First-principles data

With r2SCAN, we obtain for SrCuBr4 (I4/mcm) an atomic volume of 29.7 Å3/atom. Calculations on the Ba-La-In compound BaLaIn2 (P4/mmm, No. 123) with r2SCAN yield an atomic volume of 34.7 Å3/atom.